r2SCAN predicts that Au1 Cu1 Pt1 (I4mm) has an interband contribution to ε$_{2}$ at 3 eV of 11 and an interband contribution to ε$_{2}$ at 5 eV of 5.9.
r2SCAN predicts that MgAg3Zn8 (P3m1) has a spectral width of the hyperbolic regime of 0.00 eV and an average imaginary part of the interband relative permittivity (800–2500 nm) of 44.